{"formula": "Rh₄MnSc₃", "sg": "P4/mmm, #123", "xc": "r²SCAN+SOC", "MAE per unit volume [MJ/m³]": -0.49, "magneto-crystalline anisotropy energy E_MCA [meV per magnetic atom]": -0.39, "spin-only saturation magnetization μ₀M_s [T]": 0.43}
{"formula": "TmPm₃Cs₄S₈", "sg": "R3̄m, #166", "xc": "r²SCAN+rVV10", "mh* (ab plane) [m_0]": 0.70, "c-axis hole mass mh,c [m_0]": 4.2}
{"formula": "TiCuLa₂O₆", "sg": "P2₁/c, #14", "xc": "r2SCAN meta-GGA", "total magnetic moment per atom [μB/atom]": 0.00}
{"formula": "hexagonal NiMg₂", "sg": "P6₂22, #180", "xc": "r2SCAN meta-GGA", "elastic stiffness constant C11 [GPa]": 123, "elastic stiffness constant C12 [GPa]": 45.7, "elastic stiffness constant C13 [GPa]": 41.6, "elastic stiffness constant C33 [GPa]": 132, "elastic stiffness constant C44 [GPa]": 21.4}